Computed values

unsupported (0001) nanosheet of 6 cation layers taken from the wurtzite polymorph of ZnO (P6_3mc), 2×2 cell, with 2 × (OH⁻ added on the positive face and H⁺ added on the negative face) per 36 Å² cell by r²SCAN+rVV10 (remark: not checked against measurements) → avg. O bond length (O CN = 3, negative polar face) 1.89 Å, average net Bader charge of O with 3 cation neighbors at the P− surface -1.25 e, average cation–OH bond length for 3-fold coordinated OH on the negative polar surface 2.05 Å, ⟨q_Bader⟩ for OH coordinated by 3 cations on the negative polar face -0.65 e